DFT results

| formula | system | method | remark | result |
|---|---|---|---|---|
| polar orthorhombic (Pca21) ZrO2 with Nd on 6.25% of the cation sites and compensating vacancies on 1.56% of the O sites | (111) film at +2% biaxial strain, one quasi-random Zr30Nd2O63 cell, uniform polarization reversal with oxygen crossing the cation planes, through Pbcm | r2SCAN+rVV10 | not checked against measurements | switching barrier 138.6 meV per formula unit; energy of the reversed state relative to the start, with the dopants left in place -0.7 meV per formula unit; spontaneous polarization (half the charge switched along c) 70.1 μC/cm²; spontaneous polarization (normal to the film) 39.8 μC/cm² |
| ZrO2:(Zn,Mo) in the polar Pca2₁ phase, on 3.12% and 3.12% of cation sites respectively | stress-free, one quasi-random Zr30ZnMoO64 cell, lowest unconstrained path found for polarization reversal in 32 formula units | r2SCAN+rVV10 | not checked against measurements | switching barrier 17.1 meV per formula unit |
| polar orthorhombic (Pca21) ZrO2 with Sn on 6.25% of the cation sites | (111) film at -2% biaxial strain, one quasi-random Zr30Sn2O64 cell, uniform polarization reversal with oxygen crossing the cation planes, through Pbcm | HSE06 on r2SCAN+rVV10 geometries | not checked against measurements | switching barrier 144.3 meV per formula unit |
| ZrO2:(Y,Mo) in the polar Pca2₁ phase, on 6.25% and 3.12% of cation sites respectively | stress-free, one quasi-random Zr29Y2MoO64 cell, uniform polarization reversal with oxygen crossing the cation planes, through Pbcm | r2SCAN | not checked against measurements | switching barrier 139.3 meV per formula unit; energy of the reversed state relative to the start, with the dopants left in place 1.9 meV per formula unit; spontaneous polarization (half the charge switched along c) 68.9 μC/cm² |
| Sc-substituted wurtzite ZnO (cation-site fraction 12.5%) with compensating cation vacancies (cation-site fraction 6.25%) | stress-free, one quasi-random Zn39Sc6O48 cell, uniform polarization reversal through the layered hexagonal structure | LDA | not checked against measurements | switching barrier 53.0 meV per formula unit; energy of the reversed state relative to the start, with the dopants left in place 14.4 meV per formula unit |
| polar orthorhombic (Pca21) HfO2 with Tb on 6.25% of the cation sites and compensating vacancies on 1.56% of the O sites | stress-free, one quasi-random Hf30Tb2O63 cell, uniform polarization reversal through the tetragonal structure | LDA | not checked against measurements; the tetragonal structure is distorted | switching barrier 61.4 meV per formula unit; energy of the reversed state relative to the start, with the dopants left in place 19.2 meV per formula unit; spontaneous polarization (half the charge switched along c) 51.7 μC/cm² |
| polar orthorhombic (Pca21) ZrO2 with Er on 6.25% of the cation sites and compensating vacancies on 1.56% of the O sites | (111) film at -2% biaxial strain, one quasi-random Zr30Er2O63 cell, uniform polarization reversal through the tetragonal structure | r2SCAN+rVV10 | not checked against measurements | switching barrier 27.4 meV per formula unit; energy of the reversed state relative to the start, with the dopants left in place 13.5 meV per formula unit; spontaneous polarization (half the charge switched along c) 50.9 μC/cm²; spontaneous polarization (normal to the film) 30.3 μC/cm² |
| wurtzite Zn0.67Mg0.33O with Al on 8.33% of the cation sites and compensating vacancies on 4.17% of the cation sites | stress-free, one quasi-random Zn26Mg16Al4O48 cell, uniform polarization reversal through the layered hexagonal structure | r2SCAN | not checked against measurements | switching barrier 37.0 meV per formula unit; energy of the reversed state relative to the start, with the dopants left in place 17.6 meV per formula unit |